SnClBr (space group Pnma), neutral Br monovacancy (V_Br), 24-atom cell by LDA => net spin moment of the cell 1 μB, largest spin moment on one atom 0.348 μB
BaSr2AlO4F (space group I4/mcm), Y substituting for Sr, 1 in 8 by BLYP => net spin moment of the cell 1 μB, largest spin moment on one atom 0.495 μB
β-Ga2Se3 (space group Cc), Nb substituting for Ga (site 2 of 2), 1 in 12 by SCAN+rVV10 => net spin moment of the cell 2 μB, largest spin moment on one atom 1.334 μB
Al2SnWO8 (space group Cm), neutral Al self-interstitial (Al_i), 36-atom cell by LDA (remark: doubtful) => net spin moment of the cell 0.000 μB, largest spin moment on one atom 0.001 μB
moissanite-6H (silicon carbide), Mo-on-Si substitution (Mo_Si) (site 1 of 3), 4.17% Mo by AM05+SOC (remark: doubtful: the moment doesn't fit the electron count, so bands are partly filled on this k-mesh) => net spin moment of the cell 0.938 μB, largest spin moment on one atom 0.698 μB, largest orbital moment on one atom, in size 0.002 μB
ScAg2GaS4 (space group I-4), Pb-on-Ga substitution (Pb_Ga), 1 in 5 by LDA => net spin moment of the cell 0.962 μB, largest spin moment on one atom 0.088 μB
Ti4MnSe8 (space group R-3m), Pb substituting for Ti (site 2 of 2), 1 in 16 by HSE06 (remark: doubtful) => net spin moment of the cell 26 μB
RbSe (space group P31m), Bi-on-Se substitution (Bi_Se) (site 2 of 2), 1 in 18 by r2SCAN => net spin moment of the cell 1 μB, largest spin moment on one atom 0.315 μB
Cs3Li2Br5 (space group Cm), Se substituting for Br (3-fold site), 1 in 15 by WC => net spin moment of the cell 1 μB, largest spin moment on one atom 0.716 μB
Y3PO3 (space group P-1), F-on-O substitution (F_O) (site 3 of 3), 1 in 12 by PBEsol (remark: doubtful) => net spin moment of the cell 0.424 μB, largest spin moment on one atom 0.021 μB
YSc4AlN6 (space group C2/m), neutral Sc monovacancy (V_Sc) (site 2 of 2), 36-atom cell by PBEsol (remark: doubtful) => net spin moment of the cell 0.427 μB, largest spin moment on one atom 0.105 μB
spinel Sc2ZnO4, In-on-Zn substitution (In_Zn), 1 in 4 by r2SCAN+D3(BJ)-ATM (remark: doubtful) => net spin moment of the cell 0.208 μB, largest spin moment on one atom 0.035 μB
MgZnSSe (space group Cm), P-on-Se substitution (P_Se) (next to 4 Zn), 11.1% P by r2SCAN (remark: doubtful) => net spin moment of the cell 1 μB
CuCrGeS4 (space group C2/m), neutral Ge-on-S antisite (Ge_S) (next to 1 Cr, 1 Cu and 2 Ge), 28-atom cell by r2SCAN (remark: doubtful: the moment doesn't fit the electron count, so bands are partly filled on this k-mesh) => net spin moment of the cell 1.232 μB, largest spin moment on one atom 2.891 μB
GdSnO (space group P4/nmm), Cl-on-O substitution (Cl_O), 1 in 8 by r2SCAN (remark: doubtful) => net spin moment of the cell 55.97 μB
Hf2TiSnS8 (space group P3m1), neutral S vacancy (site 4 of 8), 36-atom cell by rVV10 (remark: doubtful: the moment doesn't fit the electron count, so bands are partly filled on this k-mesh) => net spin moment of the cell 1.823 μB, largest spin moment on one atom 0.490 μB
NaAg2SbBr6 (space group R3), neutral Ag self-interstitial (Ag_i), 30-atom cell by r2SCAN+D3(BJ) => net spin moment of the cell 1 μB, largest spin moment on one atom 0.237 μB
rhombohedral lanthanum aluminate, Ru-on-Al substitution (Ru_Al), 1 in 8 by r2SCAN => net spin moment of the cell 1 μB
PuO2 (space group Fm-3m), Cl substituting for O, 1 in 16 by r2SCAN => net spin moment of the cell 33 μB, largest spin moment on one atom 4.317 μB
CaMnF5 (space group C2/c), Mg-on-Mn substitution (Mg_Mn), 1 in 4 by vdW-DF-cx (remark: not the ground state) => net spin moment of the cell 11 μB, largest spin moment on one atom 3.314 μB
Bi2Al4O9 (space group Pbam), Ge-on-Bi substitution (Ge_Bi), 1 in 4 by PBEsol => net spin moment of the cell 1 μB, largest spin moment on one atom 0.166 μB
SrZnC2O6 (space group R-3), P-on-O substitution (P_O), 1 in 24 by r2SCAN => net spin moment of the cell 1 μB, largest spin moment on one atom 0.254 μB
HfFe4Pt (space group F-43m), neutral Hf monovacancy (V_Hf), 24-atom cell by LDA (remark: doubtful) => net spin moment of the cell 33.85 μB
Al4P2AsSb (space group Amm2), neutral Al-on-Sb antisite (Al_Sb), 32-atom cell by PBEsol (remark: doubtful) => net spin moment of the cell 0.147 μB, largest spin moment on one atom 0.029 μB
Cs3Li3As2 (space group R-3m), neutral Cs monovacancy (V_Cs) (18-fold site), 32-atom cell by PBEsol (remark: doubtful: the moment doesn't fit the electron count, so bands are partly filled on this k-mesh) => net spin moment of the cell 0.689 μB, largest spin moment on one atom 0.039 μB
RbLiSnF6 (space group P312), neutral H interstitial (H_i), 27-atom cell by r2SCAN => net spin moment of the cell 1 μB
AgTaCl6 (space group R-3), neutral Ag monovacancy (V_Ag), 32-atom cell by MS1 => net spin moment of the cell 0.999 μB, largest spin moment on one atom 0.146 μB
Zn2BiVO6 (space group P-1), As substituting for O (site 1 of 6), 1 in 24 by LDA => net spin moment of the cell 1 μB, largest spin moment on one atom 0.663 μB
magnesium aluminate (MgAl2O4) (space group Cmcm), vanadium-on-Mg substitution, 1 in 10 by r2SCAN => net spin moment of the cell 3 μB, largest spin moment on one atom 2.341 μB
GaAl5N4P2 (space group P3m1), neutral Al vacancy (site 1 of 5), 36-atom cell by LDA (remark: doubtful) => net spin moment of the cell 0.000 μB, largest spin moment on one atom 0.000 μB
double perovskite strontium aluminum tantalate, In-on-Sr substitution (In_Sr), 1 in 8 by LDA => net spin moment of the cell 0.985 μB, largest spin moment on one atom 0.424 μB
W2O3I4 (space group P-1), Se-on-I substitution (Se_I) (site 3 of 3), 1 in 16 by AM05 (remark: doubtful) => net spin moment of the cell 0.110 μB, largest spin moment on one atom 0.018 μB